According to G0W0@r2SCAN (with r2SCAN's spin-orbit coupling added), barium tellurite (BaTeO3) [Ama2] has a calculated lowest direct G₀W₀ quasiparticle gap including SOC of 4.58 eV and a calculated difference between the direct and fundamental band gaps (G0W0+SOC) of 0.03 eV. According to G0W0@r2SCAN (with r2SCAN's spin-orbit coupling added), HLiSe [Cc] has a calculated lowest direct G₀W₀ quasiparticle gap including SOC of 5.27 eV and a calculated difference between the direct and fundamental band gaps (G0W0+SOC) of 0.00 eV. At the G0W0@r2SCAN (with r2SCAN's spin-orbit coupling added) level, AsLiTe2 [Fd-3m] shows a calculated lowest direct G₀W₀ quasiparticle gap including SOC of 1.51 eV and a calculated difference between the direct and fundamental band gaps (G0W0+SOC) of 0.33 eV. According to G0W0@r2SCAN (with r2SCAN's spin-orbit coupling added), As3KO6Sn [R3] has a calculated lowest direct G₀W₀ quasiparticle gap including SOC of 6.02 eV and a calculated difference between the direct and fundamental band gaps (G0W0+SOC) of 0.13 eV. At the G0W0@r2SCAN (with r2SCAN's spin-orbit coupling added) level, BaMgTe2 [R-3m] shows a calculated lowest direct G₀W₀ quasiparticle gap including SOC of 2.98 eV and a calculated difference between the direct and fundamental band gaps (G0W0+SOC) of 0.48 eV. At the G0W0@r2SCAN (with r2SCAN's spin-orbit coupling added) level, rubidium fluosilicate (Rb2SiF6) [Fm-3m] shows a calculated lowest direct G₀W₀ quasiparticle gap including SOC of 12.66 eV and a calculated difference between the direct and fundamental band gaps (G0W0+SOC) of 0.00 eV. According to G0W0@r2SCAN (with r2SCAN's spin-orbit coupling added), rubidium tribromide (RbBr3) [R-3m] has a calculated lowest direct G₀W₀ quasiparticle gap including SOC of 4.50 eV and a calculated difference between the direct and fundamental band gaps (G0W0+SOC) of 0.34 eV. At the G0W0@r2SCAN (with r2SCAN's spin-orbit coupling added) level, wulfenite (lead molybdenum oxide) [I41/a] shows a calculated lowest direct G₀W₀ quasiparticle gap including SOC of 4.37 eV and a calculated difference between the direct and fundamental band gaps (G0W0+SOC) of 0.12 eV. At the G0W0@r2SCAN (with r2SCAN's spin-orbit coupling added) level, sodium tetrahydridogallate (NaGaH4) [Cmcm] shows a calculated lowest direct G₀W₀ quasiparticle gap including SOC of 8.05 eV and a calculated difference between the direct and fundamental band gaps (G0W0+SOC) of 0.32 eV. According to G0W0@r2SCAN (with r2SCAN's spin-orbit coupling added), PbY2Te4 [P2/m] has a calculated lowest direct G₀W₀ quasiparticle gap including SOC of 1.84 eV and a calculated difference between the direct and fundamental band gaps (G0W0+SOC) of 0.10 eV. According to G0W0@r2SCAN (with r2SCAN's spin-orbit coupling added), H6K2LiRh [P-3m1] has a calculated lowest direct G₀W₀ quasiparticle gap including SOC of 5.42 eV and a calculated difference between the direct and fundamental band gaps (G0W0+SOC) of 0.05 eV. According to G0W0@r2SCAN (with r2SCAN's spin-orbit coupling added), hexaindium heptasulfide (In6S7) [P21/m] has a calculated lowest direct G₀W₀ quasiparticle gap including SOC of 1.07 eV and a calculated difference between the direct and fundamental band gaps (G0W0+SOC) of 0.00 eV. At the G0W0@r2SCAN (with r2SCAN's spin-orbit coupling added) level, PtSnF6 [R-3] shows a calculated lowest direct G₀W₀ quasiparticle gap including SOC of 3.69 eV and a calculated difference between the direct and fundamental band gaps (G0W0+SOC) of 0.07 eV. According to G0W0@r2SCAN (with r2SCAN's spin-orbit coupling added), sodium bismuth tetrafluoride (NaBiF4) [I41/a] has a calculated lowest direct G₀W₀ quasiparticle gap including SOC of 6.93 eV and a calculated difference between the direct and fundamental band gaps (G0W0+SOC) of 0.14 eV. According to G0W0@r2SCAN (with r2SCAN's spin-orbit coupling added), K2NbO6Sb [R-3m] has a calculated lowest direct G₀W₀ quasiparticle gap including SOC of 3.54 eV and a calculated difference between the direct and fundamental band gaps (G0W0+SOC) of 0.00 eV. According to G0W0@r2SCAN (with r2SCAN's spin-orbit coupling added), Rb2HgBr2F2 [I4/mmm] has a calculated lowest direct G₀W₀ quasiparticle gap including SOC of 5.17 eV and a calculated difference between the direct and fundamental band gaps (G0W0+SOC) of 0.79 eV. According to G0W0@r2SCAN (with r2SCAN's spin-orbit coupling added), WSb2O6 [Pc] has a calculated lowest direct G₀W₀ quasiparticle gap including SOC of 3.48 eV and a calculated difference between the direct and fundamental band gaps (G0W0+SOC) of 0.09 eV. At the G0W0@r2SCAN (with r2SCAN's spin-orbit coupling added) level, AcBiNb2O8 [C2] shows a calculated lowest direct G₀W₀ quasiparticle gap including SOC of 4.31 eV and a calculated difference between the direct and fundamental band gaps (G0W0+SOC) of 0.08 eV. According to G0W0@r2SCAN (with r2SCAN's spin-orbit coupling added), Na6CdO4 [P63mc] has a calculated lowest direct G₀W₀ quasiparticle gap including SOC of 3.54 eV and a calculated difference between the direct and fundamental band gaps (G0W0+SOC) of 0.00 eV. According to G0W0@r2SCAN (with r2SCAN's spin-orbit coupling added), CaH4I2Si2 [Fmm2] has a calculated lowest direct G₀W₀ quasiparticle gap including SOC of 4.83 eV and a calculated difference between the direct and fundamental band gaps (G0W0+SOC) of 0.42 eV. At the G0W0@r2SCAN (with r2SCAN's spin-orbit coupling added) level, Br2Cl2IK [I4cm] shows a calculated lowest direct G₀W₀ quasiparticle gap including SOC of 3.94 eV and a calculated difference between the direct and fundamental band gaps (G0W0+SOC) of 0.01 eV. At the G0W0@r2SCAN (with r2SCAN's spin-orbit coupling added) level, MoO5Ra2 [Pna21] shows a calculated lowest direct G₀W₀ quasiparticle gap including SOC of 4.64 eV and a calculated difference between the direct and fundamental band gaps (G0W0+SOC) of 0.00 eV. At the G0W0@r2SCAN (with r2SCAN's spin-orbit coupling added) level, mercuric bromoiodide (HgIBr) [P42mc] shows a calculated lowest direct G₀W₀ quasiparticle gap including SOC of 2.41 eV and a calculated difference between the direct and fundamental band gaps (G0W0+SOC) of 0.00 eV. At the G0W0@r2SCAN level, scandium oxide hydroxide (ScO(OH)) [Cmc21] shows a calculated lowest direct G₀W₀ quasiparticle gap including SOC of 7.32 eV and a calculated difference between the direct and fundamental band gaps (G0W0+SOC) of 0.00 eV.